Simulation summary

r²SCAN run on amorphous InGaZnO4, O atom (bonded to 1 In and 2 Ga; 3.47 Å from the defect) at an O vacancy holding one H (charge -1; as H on metal; the missing O was bonded to 1 In, 2 Ga and 1 Zn; nearest metals Ga at 1.5 Å, Zn at 1.7 Å, In at 2.4 Å, Ga at 2.5 Å and Ga at 2.9 Å) (remark: not checked against measurements; a learned potential made the glass; it may ionize in a larger cell; metals trap two of the electrons, and in HSE06 such forms are almost never as stable as charge +1; without the cell's charged background, about 0.2 eV higher per unit of positive charge; with the core hole its sign may differ) finished: initial-state chemical shift of the O 1s binding energy from its mean in the defect-free film = 0.28 eV, O 1s binding energy shift in the initial-state approximation, relative to the same atom without the defect = 0.10 eV
r²SCAN run on amorphous Ga-Zn-O with Ga:Zn = 1:1, O atom (bonded to 1 Ga and 2 Zn; 3.68 Å from the defect) at interstitial H (charge +1; as a hydroxyl; nearest metals Zn at 2.4 Å, Ga at 2.4 Å, Zn at 2.4 Å, Ga at 2.6 Å and Zn at 3.0 Å) (remark: not checked against measurements; a learned potential made the glass; without the cell's charged background, about 0.2 eV higher per unit of positive charge; with the core hole its sign may differ) finished: initial-state chemical shift of the O 1s binding energy from its mean in the defect-free film = 0.17 eV, O 1s binding energy shift in the initial-state approximation, relative to the same atom without the defect = 0.19 eV
r²SCAN run on amorphous In-Ga-Zn oxide (In:Ga:Zn = 3:1:1), O atom (bonded to 4 In; 3.28 Å from the defect) at interstitial H (charge -1; as a hydroxyl; nearest metals Zn at 2.4 Å, Zn at 2.7 Å, In at 2.7 Å, In at 2.9 Å and In at 2.9 Å) (remark: not checked against measurements; a learned potential made the glass; metals trap two of the electrons, and in HSE06 such forms are almost never as stable as charge +1; includes a lasting rearrangement of the glass; without the cell's charged background, about 0.2 eV higher per unit of positive charge; with the core hole its sign may differ) finished: initial-state chemical shift of the O 1s binding energy from its mean in the defect-free film = 0.53 eV, O 1s binding energy shift in the initial-state approximation, relative to the same atom without the defect = 0.37 eV
r²SCAN run on amorphous In-Zn-O with In:Zn = 1:2, O atom (neighbours In at 2.10 Å (which has 6 O), In at 2.16 Å (5 O), In at 2.17 Å (6 O); 3.9 Å from the defect) at an O vacancy holding one H (charge -1; as H on metal; the missing O was bonded to 1 In and 3 Zn; nearest metals Zn at 1.9 Å, Zn at 2.1 Å, In at 2.3 Å, Zn at 2.4 Å and Zn at 2.8 Å) (remark: not checked against measurements; a learned potential made the glass; it may ionize in a larger cell; metals trap two of the electrons, and in HSE06 such forms are almost never as stable as charge +1; without the cell's charged background, about 0.2 eV higher per unit of positive charge; with the core hole its sign may differ) finished: initial-state chemical shift of the O 1s binding energy from its mean in the defect-free film = -0.50 eV, O 1s binding energy shift in the initial-state approximation, relative to the same atom without the defect = -0.41 eV
r²SCAN run on amorphous In-Ga-O with In:Ga = 1:2, O atom (bonded to 1 In and 2 Ga; 2.82 Å from the defect) at interstitial H (charge -1; as a hydroxyl; nearest metals Ga at 2.5 Å, Ga at 2.5 Å, Ga at 2.5 Å, Ga at 2.6 Å and In at 2.8 Å) (remark: not checked against measurements; a learned potential made the glass; metals trap two of the electrons, and in HSE06 such forms are almost never as stable as charge +1; includes a lasting rearrangement of the glass; without the cell's charged background, about 0.2 eV higher per unit of positive charge; with the core hole its sign may differ) finished: initial-state chemical shift of the O 1s binding energy from its mean in the defect-free film = -0.51 eV, O 1s binding energy shift in the initial-state approximation, relative to the same atom without the defect = 0.12 eV
r²SCAN run on amorphous In-Ga-O with In:Ga = 1:1, O atom (bonded to 1 In and 2 Ga; 2.98 Å from the defect) at an O vacancy (charge 0; the missing O was bonded to 2 In and 1 Ga; nearest metals Ga at 1.6 Å, In at 2.0 Å, In at 2.3 Å, In at 3.6 Å and In at 3.7 Å) (remark: not checked against measurements; a learned potential made the glass; with the core hole its sign may differ) finished: initial-state chemical shift of the O 1s binding energy from its mean in the defect-free film = -0.03 eV, O 1s binding energy shift in the initial-state approximation, relative to the same atom without the defect = -0.05 eV
r²SCAN run on amorphous Ga-Zn oxide (Ga:Zn = 2:1), O atom (of a hydroxyl; neighbours Ga at 1.89 Å (which has 4 O), Zn at 2.07 Å (4 O); H at 0.968 Å; 0.97 Å from the defect) at interstitial H (charge -1; as a hydroxyl; nearest metals Ga at 2.4 Å, Zn at 2.6 Å, Zn at 2.7 Å, Zn at 3.1 Å and Ga at 3.2 Å) (remark: not checked against measurements; a learned potential made the glass; metals trap two of the electrons; without the cell's charged background, about 0.2 eV higher per unit of positive charge; with the core hole its sign may differ) finished: initial-state chemical shift of the O 1s binding energy from its mean in the defect-free film = 0.72 eV, O 1s binding energy shift in the initial-state approximation, relative to the same atom without the defect = 1.16 eV
r²SCAN run on amorphous phase of In-Ga-Zn-O with 1:1:2 cation stoichiometry, O atom (neighbours Ga at 1.82 Å (which has 4 O), Zn at 1.93 Å (4 O), Ga at 1.93 Å (4 O); 2.91 Å from the defect) at an O vacancy (charge 0; the missing O was bonded to 2 In and 1 Ga; nearest metals Ga at 1.5 Å, In at 1.7 Å, In at 2.2 Å, Ga at 3.3 Å and Ga at 3.5 Å) (remark: not checked against measurements; a learned potential made the glass; with the core hole its sign may differ) finished: initial-state chemical shift of the O 1s binding energy from its mean in the defect-free film = 0.09 eV, O 1s binding energy shift in the initial-state approximation, relative to the same atom without the defect = -0.47 eV
r²SCAN run on amorphous phase of In-Ga-Zn-O with 1:4:1 cation stoichiometry, O atom (bonded to 1 In, 1 Ga and 1 Zn; 3.69 Å from the defect) at interstitial H (charge +1; as a hydroxyl; nearest metals Ga at 2.4 Å, In at 2.8 Å, Ga at 2.8 Å, Ga at 3.0 Å and In at 3.1 Å) (remark: not checked against measurements; a learned potential made the glass; without the cell's charged background, about 0.2 eV higher per unit of positive charge; with the core hole its sign may differ) finished: initial-state chemical shift of the O 1s binding energy from its mean in the defect-free film = -0.49 eV, O 1s binding energy shift in the initial-state approximation, relative to the same atom without the defect = 0.04 eV
r²SCAN run on amorphous In-Ga oxide (In:Ga = 2:1), O atom (bonded to 3 In and 1 Ga; 3.24 Å from the defect) at an O vacancy holding one H (charge -1; as H on metal; the missing O was bonded to 2 In and 1 Ga; nearest metals Ga at 1.8 Å, In at 2.0 Å, In at 2.4 Å, In at 3.4 Å and In at 3.5 Å) (remark: not checked against measurements; a learned potential made the glass; it may ionize in a larger cell; metals trap two of the electrons, and in HSE06 such forms are almost never as stable as charge +1; includes a lasting rearrangement of the glass; without the cell's charged background, about 0.2 eV higher per unit of positive charge; with the core hole its sign may differ) finished: initial-state chemical shift of the O 1s binding energy from its mean in the defect-free film = 0.27 eV, O 1s binding energy shift in the initial-state approximation, relative to the same atom without the defect = 0.13 eV
r²SCAN run on amorphous In-Ga-Zn oxide (In:Ga:Zn = 3:1:2), O atom (neighbours Zn at 1.98 Å (which has 5 O), In at 2.06 Å (5 O), In at 2.18 Å (5 O); 3.78 Å from the defect) at an O vacancy with one H 4.4 Å away (charge -1; as H on metal; the missing O was bonded to 3 In; the metals nearest to the vacant site are In at 1.5 Å, In at 2.2 Å, Ga at 2.5 Å, In at 2.7 Å and In at 3.5 Å) (remark: not checked against measurements; a learned potential made the glass; it may ionize in a larger cell; metals trap two of the electrons, and in HSE06 such forms are almost never as stable as charge +1; includes a lasting rearrangement of the glass; without the cell's charged background, about 0.2 eV higher per unit of positive charge; with the core hole its sign may differ) finished: initial-state chemical shift of the O 1s binding energy from its mean in the defect-free film = -0.70 eV, O 1s binding energy shift in the initial-state approximation, relative to the same atom without the defect = -0.62 eV
r²SCAN run on amorphous Ga-Zn-O with Ga:Zn = 1:2, O atom (bonded to 1 Ga and 3 Zn; 2.82 Å from the defect) (the lower in shift of 2 such) at an O vacancy (charge 0; the missing O was bonded to 4 Zn; nearest metals Zn at 1.5 Å, Zn at 1.6 Å, Zn at 1.9 Å, Zn at 2.2 Å and Zn at 3.1 Å) (remark: not checked against measurements; a learned potential made the glass; with the core hole its sign may differ) finished: initial-state chemical shift of the O 1s binding energy from its mean in the defect-free film = 0.06 eV, O 1s binding energy shift in the initial-state approximation, relative to the same atom without the defect = 0.08 eV